DFT results

Calculations on a random distribution of interstitial oxygen in Al3 Ni2 (P3̄m1) (3.0 per 100 lattice sites, begun near sites of Ni, with those atoms pushed between the sites instead, atoms at rest, averaged over directions) with r2SCAN + Kubo-Greenwood on PBEsol geometries (remark: not checked against measurements; not fully relaxed) yield an electrical resistivity in the T → 0 limit of 72.4 micro-ohm cm and a residual resistivity per unit defect concentration of 24 μΩ cm per % of sites.
With r2SCAN + Kubo-Greenwood on PBEsol geometries, we obtain for randomly placed In atoms on Ru sites in Ru (P63/mmc) (3.1 per 100 lattice sites, atoms at rest, averaged over directions) an electrical resistivity in the T → 0 limit of 21.2 micro-ohm cm and a residual resistivity per unit defect concentration of 6.8 μΩ cm per % of sites.
Calculations on randomly distributed substitutional In on Mo sites in Mo (Im3̄m) (mean over directions with stationary atoms, 3.0 defects for every 100 sites of the host lattice) with PBEsol + Kubo-Greenwood yield an electrical resistivity in the T → 0 limit of 21.3 micro-ohm cm and a residual resistivity per unit defect concentration of 7.1 μΩ cm per % of sites.
Calculations on randomly distributed substitutional S on Al sites in Al2 Cu1 (I4/mcm) (Al-site fraction 18%, overall site fraction 11.9/100, no phonons, direction-averaged) with LDA + Kubo-Greenwood on PBEsol geometries (remark: the lattice partly rebuilt itself on relaxing) yield an electrical resistivity in the T → 0 limit of 103 micro-ohm cm and a residual resistivity per unit defect concentration of 8.7 μΩ cm per % of sites.